Computed values

Formula & Space group & System & Functional & Remark & Result \\
\hline
Si & Fd-3m & interstitial B at the Lomer edge dislocation, Burgers vector 1/2⟨110⟩, line along ⟨110⟩, glide plane (001), core structure: 5/7 ring, one defect per 15.4 Å of line & dielectric-dependent r2SCAN hybrid on r2SCAN geometries & the same calculation in r2SCAN missed its lab check; the crystal between the cell's cores is strongly sheared & E$_b$ to the dislocation (E$_b$ > 0 attractive), E$_F$ at midgap, q$_{core}$ = -1, q$_{bulk}$ = +1 1.77 eV \\
GaN & P63mc & Ni on Ga's site at the threading mixed (a+c) dislocation, Burgers vector 1/3⟨11-23⟩, line along [0001], glide plane (1-100), lowest core structure found, one defect per 10.4 Å of line & HSE06 on r2SCAN geometries & the same calculation in r2SCAN missed its lab check in Si; may not be converged with the cell's size & dislocation binding energy of the defect with charge 0, positive if attractive 1.39 eV; dislocation binding energy of the defect with charge -1, positive if attractive 1.42 eV \\
Mo & Im-3m & Rh on Mo's site at the 1/2⟨111⟩ edge dislocation, Burgers vector 1/2⟨111⟩, line along ⟨112⟩, glide plane (110), one defect per 7.7 Å of line & r2SCAN on PBEsol geometries & this method missed its lab check in other metals & dislocation binding energy E$_b$ (E$_b$ > 0 means attraction) 1.16 eV \\
SiC & P63mc & Ni on Si's site at the C core of the basal 30° Shockley partial, 4H polytype, Burgers vector 1/3⟨1-100⟩, line along ⟨11-20⟩, glide plane (0001), core structure: glide set, with its core atoms paired along the line, one defect per 12.3 Å of line & HSE06 on r2SCAN geometries & the same calculation in r2SCAN missed its lab check in Si & binding energy to the dislocation (positive = attractive) at a Fermi level 0.46 eV above the VBM 1.61 eV; binding energy to the dislocation (positive = attractive) at a Fermi level 2.39 eV above the VBM 1.14 eV \\
cubic gallium monoarsenide (GaAs) & F$\bar{4}$3m & H interstitial at the As-core 30° Shockley partial dislocation, Burgers vector 1/6⟨112⟩, line along ⟨110⟩, glide plane (111), core structure: glide set, with its core atoms paired along the line, one defect per 16.0 Å of line & HSE06 on r2SCAN geometries & the same calculation in r2SCAN missed its lab check in Si; includes the potential of a charged line, which depends on the cell & E$_b$ to the dislocation (E$_b$ > 0 attractive), E$_F$ at midgap, q$_{core}$ = -1, q$_{bulk}$ = +1 1.34 eV; dislocation binding energy of the defect with charge -1, positive if attractive 1.81 eV \\
cubic wolfram (W) & Im$\bar{3}$m & Mo solute substituting for W at the edge dislocation with Burgers vector 1/2⟨111⟩, b = 1/2⟨111⟩, ξ ∥ ⟨112⟩, (110) glide plane, defect repeated periodically every 7.7 Å along the line & DFT-PBEsol & the same calculation in r2SCAN missed its lab check & dislocation binding energy E$_b$ (E$_b$ > 0 means attraction) 0.13 eV \\
Ge & Fd-3m & interstitial Li at the 90° Shockley partial, Burgers vector 1/6⟨112⟩, line along ⟨110⟩, glide plane (111), core structure: glide set, with the double-period reconstruction, one defect per 16.1 Å of line & DFT (r2SCAN) & this method missed its lab check in Si & binding energy to the dislocation (positive = attractive) at a Fermi level 0.02 eV above the VBM 0.28 eV; binding energy to the dislocation (positive = attractive) at a Fermi level 0.24 eV above the VBM 0.28 eV \\